formula	symmetry	theory	optical refractive index	optical birefringence	experiment
NaLiI₂	I-42d, no. 122	r²SCAN, of the electrons alone, at long wavelengths	1.660	0.002	-
GaN	-	r²SCAN, of the electrons alone, at long wavelengths	2.329	0.034	refractive index = 2.5 (wurtzite)
Li2ZnF4	Cmmm	r²SCAN, of the electrons alone, at long wavelengths	1.444	0.052	-
Sr₂ZrSi₃O₁₀	P-1, no. 2	r²SCAN, of the electrons alone, at long wavelengths	1.815	0.052	-